SnB$_{2}$ZrO$_{6}$ (R$\bar{3}$, #148) was studied in r²SCAN, where its electron effective mass equals 1.17 mₑ.
Within PBEsol, MgHg$_{2}$ZnTe$_{4}$ (Pmm2, #25) (ε_[001] = -2%, uniaxial) is found to have an electron effective mass of 0.04 mₑ.
Na$_{2}$PtS$_{2}$ (Immm, #71) (ε_[010] = -1.6%, uniaxial) was studied in PBEsol (remark: doubtful), where its electron effective mass equals 0.39 mₑ.
Within LAK, Ag$_{2}$HfSO$_{6}$ (Fm$\bar{3}$m, #225) is found to have an electron effective mass of 0.32 mₑ.
Within HSE06, Cs2HAuBr6 (I4/mmm) is found to have an electron effective mass of 1.13 mₑ.
BaTiO3 (Amm2) (+5.4% shear strain between [001] and [010]) was studied in HSE06, where its electron effective mass equals 0.70 mₑ. In the lab, unstrained BaTiO3 (phase not stated) shows an electron mass of 10 m_e (smallest effective mass, slightly oxygen-deficient).
Within revTPSS, ZrSiC$_{2}$ (P3m1, #156) (+0.75% (0001) biaxial strain) is found to have an electron effective mass of 0.33 mₑ.
Within PBEsol, NaO$_{2}$Br (C2/c, #15) (using the NaO$_{2}$Cl cell parameters) is found to have an electron effective mass of 0.70 mₑ.
Within r²SCAN, NaAu3ZrTe4 (P-42m) (-3.6% biaxial strain in the (100) plane, other dimensions held) is found to have an electron effective mass of 0.67 mₑ.
helium (Im$\bar{3}$m, #229) (P = 2 GPa) was studied in TASK, where its electron effective mass equals 0.96 mₑ.
Within r²SCAN, Cs$_{2}$CrOBr$_{5}$ (I4mm, #107) (remark: doubtful) is found to have an electron effective mass of 7.01 mₑ.
Within PBEsol, LaAlP2O6 (R-3m) (remark: doubtful) is found to have an electron effective mass of 6.49 mₑ.
Within rVV10, C$_{8}$H$_{18}$N$_{2}$S$_{4}$ (C2/m, #12) is found to have an electron effective mass of 1.59 mₑ.
Within PBEsol, LaInSe$_{2}$ (R3m, #160) is found to have an electron effective mass of 1.54 mₑ.
Within PBEsol, Sn$_{3}$SiO$_{8}$ (I$\bar{4}$2m, #121) is found to have an electron effective mass of 0.17 mₑ.
Within PBEsol, Be$_{2}$Zn$_{3}$SSe$_{4}$ (R3m, #160) is found to have an electron effective mass of 0.15 mₑ.
Within vdW-DF-cx, CaTl$_{2}$Se$_{2}$O$_{8}$ (R$\bar{3}$m, #166) (using the SrTl$_{2}$Se$_{2}$O$_{8}$ cell parameters) is found to have an electron effective mass of 0.93 mₑ.
Within vdW-DF-C09, Sr$_{2}$HfPtO$_{6}$ (Fm$\bar{3}$m, #225) (remark: doubtful) is found to have an electron effective mass of 0.44 mₑ.
Within PBEsol, CaLi$_{4}$P$_{2}$ (R$\bar{3}$m, #166) is found to have an electron effective mass of 0.42 mₑ.
KYHfTiO$_{6}$ (F$\bar{4}$3m, #216) (using the KLaHfTiO$_{6}$ cell parameters) was studied in PBEsol, where its electron effective mass equals 0.51 mₑ.
Within PBEsol+D3, alpha-cristobalite SiO2 (P41212) (+4.5% shear strain between [001] and [110]) is found to have an electron effective mass of 0.61 mₑ. Experiment gives SiO2 (amorphous) an electron mass of 0.5 m_e (film, tunnelling effective mass, thermally grown thin oxide, Fowler-Nordheim tunnelling).
Within r2SCAN+rVV10, HfPtS$_{3}$Te (P3m1, #156) (ε_[0001] = +1.5%, uniaxial) is found to have an electron effective mass of 0.65 mₑ.
Within HSE06, Rb$_{2}$SiAsP (Ima2, #46) (using the K$_{2}$SiAsP cell parameters) is found to have an electron effective mass of 0.65 mₑ.
CsRbPtC$_{2}$ (P3m1, #156) was studied in LDA, where its electron effective mass equals 0.32 mₑ.